DFT results

The (100) surface of CuSi2P3 in Imm2 was studied in DFT (r2SCAN), where its vacuum work function equals 5.13 eV.
La2 O6 U1 in Fddd was studied in hybrid DFT (HSE06), where its ΔH_f equals -3.53 eV atom⁻¹.
Within DFT (PBEsol), Co1 Ga2 Rh1 in Fm-3m is found to have a compression modulus of 200 GPa.
Within DFT (r2SCAN), Ba1 Cu2 La3 N4 in Amm2 is found to have a mass density of 6.70 g/cc, an energy relative to competing phases of 71 meV atom⁻¹, an energy of cohesion of 5.07 eV atom⁻¹ and an electronic density of states at the Fermi level N(E_F) of 0.22 per eV per atom.
Within DFT (r2SCAN), Sc10C5Sb4HF in P3m1 is found to have a G of 65 GPa and an E-modulus of 163 GPa.
Within DFT (r2SCAN), Ag1 K1 O5 Y2 in P4/mbm is found to have a magnetic moment of 0.00 μB per atom.
Within r2SCANh, Ga15 In16 P31 Si2 in Pm (spin-restricted) is found to have a V/N of 22.8 A^3/atom.
CuUVO6 in P21/c was studied in DFT (r2SCAN), where its V/N equals 16.6 A^3/atom.